DFT results

H/4H-SiC(0001) at a coverage of one H on every surface Si site, etch step (*C)3Si• + CF3I(g) → (*C)3SiI + CF3(g) (the dangling bond taking I from CF3I), 0.98 nm² cell by r2SCAN+rVV10 (remark: on the hexagonally stacked one of this polytype's two terraces) => length of the new Si-I bond in the product 2.49 Å
non-crystalline In-Ga oxide of metal composition In:Ga = 1:5, O atom (bonded to 1 In and 2 Ga; 3.39 Å from the defect) at an O vacancy holding one H (charge +1; as H on metal; the missing O was bonded to 4 Ga; nearest metals Ga at 1.9 Å, Ga at 2.1 Å, Ga at 2.5 Å, Ga at 2.7 Å and Ga at 3.0 Å) by HSE06 on r2SCAN geometries (remark: such values missed their lab check; a learned potential made the glass; the structure isn't a minimum in HSE06; includes a lasting rearrangement of the glass) => quadrupole coupling C_Q of ¹⁷O 5.82 MHz
gas-phase dissociation Co(C2Me2)(CO)2(NO) → Co(C2Me2)(CO)2 + NO, C2Me2: 2-butyne by B2GP-PLYP-D3(BJ)//ωB97X-D3(BJ) (remark: not checked against measurements; spin-contaminated) => bond dissociation energy at 0 K 0.57 eV
interstitial O near the interface of ZrO2/SiO2 on Si(001), 6.5 Å into the Si from interface 1, the upper (001) face of Si against SiO2, bonded to 2 Si at charge 0, Fermi level at the VBM of Si, against O2 molecules by HSE (remark: one site in one model; not converged with the cell's size; not checked against measurements) => formation energy (charge 0) -2.77 eV